Computed values

monoclinic F6H4NSb (C2/c) | r2SCAN+rVV10 | hole effective mass at 3 degrees from the direction perpendicular to the ab plane: 19 m_0 | effective mass of holes in the b direction: 32 m_0
Mg2RhIrSn4 (Amm2) | r2SCAN | volume-normalised absorption cross-section of a small spherical particle in water over 400–700 nm: 13 μm²/μm³ | volume-normalised absorption cross-section of a small spherical particle in water over 700–1350 nm: 5.0 μm²/μm³
tetragonal Cl2F2K2Pb (I4/mmm) | r2SCAN+rVV10 | valence-band hole effective mass within the ab plane: 0.41 m_0
orthorhombic Fe4P2Th (Pnnm) | r2SCAN | Th 6d contribution to N(EF) in states per eV per Th atom: 0.29 | Th 5f contribution to N(EF) in states per eV per Th atom: 0.20 | Fe 3d contribution to N(EF) in states per eV per Fe atom: 0.59 | P 3p contribution to N(EF) in states per eV per P atom: 0.12
monoclinic CH4MoN2O4 (P2/c) | r2SCAN+rVV10 | hole eff. mass (17° from bc-plane normal): 2.9 m_0 | effective mass of holes in the b direction: 4.5 m_0 | mh* (17° from c): 9.6 m_0
orthorhombic La2MnN3 (Immm) | r2SCAN | EFG Vzz (La): -3.41 ×10²¹ V/m² | (Vxx − Vyy)/Vzz at the La site: 0.05 | modulus of the lanthanum nuclear quadrupole coupling e²Qq/h: 17.0 MHz | frequency of the uppermost La NQR line: 3.64 MHz | EFG Vzz (Mn): 13.8 ×10²¹ V/m² | (Vxx − Vyy)/Vzz at the Mn site: 0.04
orthorhombic C3CrSc2 (Pbam) | r2SCAN | magnetization M: 0.18 μ_B/atom
tetragonal Mg30O32VY (P4/mmm) | r2SCAN+U | mean Bader basin volume V_Bader of Y: 11.1 Å³ | mean Bader basin volume V_Bader of Mg: 4.6 Å³ | mean Bader basin volume V_Bader of V: 9.6 Å³ | mean Bader basin volume V_Bader of O: 14.4 Å³